Within r2SCAN ΔSCF on r2SCAN+rVV10 geometries, a surface Si atom (bonded to 3 Si, and to Cl of the adsorbate; 0.3 Å below the adsorbate-free surface's top heavy atom) beside reacted HCl (split into Cl (on Si) and H (on Si)) on unpassivated silicon (100) in the p(2×2) tilted-dimer structure (θ = 0.85 nm⁻²) (remark: other products may be lower) is found to have a Si 2p3/2 core-electron binding energy (CEBE) from the adsorbate-free substrate's vacuum level on a scale anchored to one measured line of 105.07 eV, a Si 2p3/2 binding energy shift relative to the substrate peak of 0.82 eV, an initial-state component of the Si 2p3/2 binding energy shift with respect to the substrate line of 0.58 eV and a final-state (screening) contribution to the Si 2p3/2 binding energy shift from the substrate line of 0.24 eV.